First-principles data

When the perfect screw dislocation in InP (F-43m, cubic) (Burgers vector 1/2⟨110⟩, line along ⟨110⟩, core structure: glide set, reconstructed with a double period, dipole array with cores 20 Å apart) is calculated with HSE06 on r2SCAN geometries (remark: this method missed its lab check), the highest occupied level relative to the bulk VBM (bulk band gap 1.36 eV) is 0.14 eV and the energy of the lowest empty state with respect to the top of the bulk valence band, at a bulk energy gap of 1.36 eV is 1.25 eV.